DFT results

1. La3 Ni2 Ru1 (P4/mmm): r2SCAN mean Bader charge (La) 1.19 e, mean Bader charge (Ni) -1.09 e, mean Bader charge (Ru) -1.37 e
2. Ag2 In1 Sr2 (C2/c): r2SCAN width of hyperbolic range 0.00 eV, mean interband ε2 from 800 to 2500 nm 40
3. C₇H₄AgBrO₃ (P2₁/c): r2SCAN+rVV10 hole density of states mass 12 m_e, effective density of valence states at 300 K 1.1e+21 per cm³, distance to the next valence band 0.00 eV
4. Bi1 In1 Se2 (C2/m): r2SCAN+rVV10 absorption of a small sphere in water (400 to 700 nm) 7.6 μm²/μm³, absorption of a small sphere in water (700 to 1350 nm) 1.8 μm²/μm³